Calculated properties

We ran DFT-LDA on a two-dimensional (2D) nanosheet of trigonal MnSbTe in P3m1 (1 layer) and found that its net magnetization is 0.89 μ_B/atom.

We ran GGA-PBEsol on a film with its surfaces parallel to the (010) planes of HfCo6Zn5 (about 12 Å thick ({110} on the underlying cubic axes), with Hg for the outermost Zn) and found that its net magnetization is 0.33 μ_B/atom.

When orthorhombic Ni5Cu2Au2 in Immm is calculated with BEEF-vdW, the net magnetization is 0.19 μ_B/atom.

When the (110) facet of tetragonal Ti3MnPd4 in P4/mmm (6.5 Å film) is calculated with GGA-PBEsol, the net magnetization is 0.14 μ_B/atom.

When the (001) facet of orthorhombic Ta6Cr5Mn in Immm (6.5 Å film) is calculated with rMS-RPBEl, the net magnetization is 0.71 μ_B/atom.

We ran HSE06 hybrid DFT on Ca2MgCoRh in C2/c and found that its net magnetization is 0.38 μ_B/atom.

When Co2Ni2Cu in P-3m1 is calculated with PBEsol+SOC, the net magnetization is 0.85 μ_B/atom.

When the (001) facet of scheelite-type UGeO4 (8.2 Å film) is calculated with PBEsol+U, the net magnetization is 0.33 μ_B/atom.

When the (010) surface of double perovskite Ca2FeOsO6 in P21/c (5.5 Å film) is calculated with HSE06 hybrid DFT (remark: doubtful), the net magnetization is 0.20 μ_B/atom.

We ran r2SCAN meta-GGA on a film with its surfaces parallel to the (100) planes of BaNiO2 (about 14 Å thick, with S for the outermost O) and found that its net magnetization is 0.03 μ_B/atom.

We ran r2SCAN+SOC on the (110) facet of orthorhombic NiO2F in C222_1 (4.0 Å film) and found that its net magnetization is 0.25 μ_B/atom.

We ran AM05 on the (110) facet of cubic HfCrRuAl in F-43m (15.4 Å film) and found that its net magnetization is 0.76 μ_B/atom.

When tetragonal Sc2ZrCo3 in P4/mmm is calculated with optPBE-vdW, the net magnetization is 0.22 μ_B/atom.

We ran r2SCAN meta-GGA on a film with its surfaces parallel to the (001) planes of Ni3P (about 10 Å thick, with Co for the outermost Ni) and found that its net magnetization is 0.23 μ_B/atom.

We ran r2SCAN meta-GGA on the (001) facet of monoclinic NaRuPb2O6 in P2_1/c (4.0 Å film) and found that its net magnetization is 0.10 μ_B/atom.

When the (0001) facet of hexagonal NpBr3 in P6_3/m (8.7 Å film) is calculated with LDA+U, the net magnetization is 1.00 μ_B/atom.

When rhombohedral PdNiCu2 in R-3m is calculated with AM05, the net magnetization is 0.01 μ_B/atom.

We ran r2SCAN meta-GGA on the (110) facet of cubic VMnAl2 in F-43m (4.1 Å film) (remark: doubtful) and found that its net magnetization is 0.51 μ_B/atom.

We ran HISS on a (100) film of Mn3Ga2Al2 (about 8 Å thick (on the ordered crystal's own axes), with In for the outermost Al) and found that its net magnetization is 1.58 μ_B/atom.

When tetragonal V2PdAu5 in I4/mmm is calculated with HSE06 hybrid DFT, the net magnetization is 0.79 μ_B/atom.

We ran optPBE-vdW on rhombohedral Fe2Co3Ni2 in R3m and found that its net magnetization is 1.58 μ_B/atom.

We ran GGA-PBEsol on monoclinic CaRuPb2O6 in P2_1/c and found that its net magnetization is 0.15 μ_B/atom.

We ran r2SCAN meta-GGA on the (10-10) surface of K2UF6 in P-62m (22.7 Å film) and found that its net magnetization is 0.22 μ_B/atom.

We ran GGA-PBEsol on the (010) facet of orthorhombic Ca3FeN3 in Cmcm (9.9 Å film) and found that its net magnetization is 0.40 μ_B/atom.